First-principles data

Within DFT-r2SCAN, Zr2P in Cmmm is found to have an average net Bader charge per Zr atom of 0.98 e and an average net Bader charge per P atom of -1.96 e. Within DFT-r2SCAN, the lanthanum gold zinc germanide LaAuZn2Ge in Imm2 is found to have an average net Bader charge per La atom of 1.56 e, an average net Bader charge per Au atom of -0.97 e, an average net Bader charge per Zn atom of 0.01 e and an average net Bader charge per Ge atom of -0.60 e. Pa3P4 in I-43d was studied in DFT-r2SCAN, where its average net Bader charge per Pa atom equals 1.83 e and its average net Bader charge per P atom equals -1.37 e. Within r2SCAN+rVV10, NaAgZn2Cl6 in C2/c is found to have an average net Bader charge per Na atom of 0.89 e, an average net Bader charge per Ag atom of 0.64 e, an average net Bader charge per Zn atom of 1.19 e and an average net Bader charge per Cl atom of -0.65 e.